DFT results

Mn2FeIr (Fm-3m)
functional: MACE-MPA-0 (machine-learned potential)
ΔH_mix relative to Fe₃Ir (Fm3̄m) and Mn₃Ir (Fm3̄m): -8.967 meV/atom